Simulation summary

When NbIr<sub>3</sub> [No. 194] is calculated with AM05, the formation enthalpy is -0.60 eV per atom.
When ordered Sr<sub>0.5</sub>Ca<sub>0.5</sub>Ag [No. 123] is calculated with PBEsol, the average volume per atom is 26.1 Å³/atom.